Calculated properties

- CGe3 (P3m1): r²SCAN formation energy 0.57 eV atom⁻¹
- GaInN2 (P3m1), (0001) biaxial strain, ε = +1.5%: GGA-PBEsol average volume per atom 13.8 Å^3/atom